{"formula": "bare Ru(0001) versus methylated amorphous SiO2 (a model of SiOCH), with 2.8 Si-CH3 and 1.4 OH per nm²", "case": "initial uptake of (benzene)(1,3-cyclohexadiene)ruthenium after the inhibitor (dimethylamino)trimethylsilane (100 Pa; a full layer wherever it stays), precursor at 10 Pa", "xc": "transition-state theory on r²SCAN+rVV10 (no better than guessing on published processes)", "remark": "this method missed its lab check on sticking probabilities; first steps on ideal surfaces, not a film's selectivity; one patch of a glass that a learned potential made; the slab may have a lower form; this approach missed its lab check on selectivity; uptake on Ru(0001) may be too high; uptake on SiOCH may be too low", "log10 of the uptake selectivity for Ru(0001) over SiOCH (ratio of rates) at 150 °C": 20.1}